Calculated properties

Al(N(CH3)2)2(CH3O) adsorbed on Al-terminated D023-ZrAl3(110) | rev-vdW-DF2 | change in zero-point energy upon adsorption 0.06 eV | net Bader charge of the adsorbate -1.24 e | adsorbate-induced work function change, one adsorbate per 1.47 nm² -0.94 eV | highest harmonic wavenumber of the adsorbate 3026 cm⁻¹
Cu(Me-amd) adsorbed on Al/Cu-terminated θ-CuAl2(101), Me-amd: N,N'-dimethylacetamidinate | rev-vdW-DF2 | change in zero-point energy upon adsorption 0.1 eV | net Bader charge of the adsorbate -1.46 e | adsorbate-induced work function change, one adsorbate per 1.41 nm² -0.88 eV | highest harmonic wavenumber of the adsorbate 3061 cm⁻¹
Al(CH$_3$)Cl$_2$(ads) on Co(0001) | rev-vdW-DF2 (remark: a bond is so stretched that an adsorbate may be little more than its pieces; some starts fell apart, so it may be short-lived) | change in zero-point energy upon adsorption 0 eV | net Bader charge of the adsorbate 0.03 e | adsorbate-induced work function change, one adsorbate per 0.85 nm² -0.26 eV | highest harmonic wavenumber of the adsorbate 3024 cm⁻¹
H$_2$ on Al/Ru-terminated RuAl(110) | rev-vdW-DF2 | change in zero-point energy upon adsorption 0.08 eV | net Bader charge of the adsorbate -0.08 e | adsorbate-induced work function change, one adsorbate per 1.01 nm² -0.12 eV | highest harmonic wavenumber of the adsorbate 2181 cm⁻¹
CH$_3$N(CH$_3$)CH$_2$CH$_2$NCH$_2$ on Co/Si-terminated CoSi$_2$(110) | rev-vdW-DF2 | change in zero-point energy upon adsorption 0.1 eV | net Bader charge of the adsorbate -1.24 e | adsorbate-induced work function change, one adsorbate per 1.21 nm² -1.13 eV | highest harmonic wavenumber of the adsorbate 3044 cm⁻¹
surface-bound Al(C$_2$H$_5$)F$_2$ on aluminum-terminated NiAl(100) | rev-vdW-DF2 | change in zero-point energy upon adsorption 0.01 eV | net Bader charge of the adsorbate -1.04 e | adsorbate-induced work function change, one adsorbate per 1.0 nm² 0.04 eV | highest harmonic wavenumber of the adsorbate 2997 cm⁻¹
TaH3Cp2 adsorbed on N-terminated ε-TaN(10-11) | rev-vdW-DF2 (remark: an adsorbate's ring lies on the surface, and has nearly left its metal) | change in zero-point energy upon adsorption -0.09 eV | net Bader charge of the adsorbate -1.03 e | adsorbate-induced work function change, one adsorbate per 1.96 nm² -0.42 eV | highest harmonic wavenumber of the adsorbate 3170 cm⁻¹
surface-bound N(CH$_3$)$_3$ on aluminum-terminated Ni$_2$Al$_3$(10$\bar{1}$1) | rev-vdW-DF2 | change in zero-point energy upon adsorption 0.07 eV | net Bader charge of the adsorbate -0.15 e | adsorbate-induced work function change, one adsorbate per 1.21 nm² -0.88 eV | highest harmonic wavenumber of the adsorbate 3026 cm⁻¹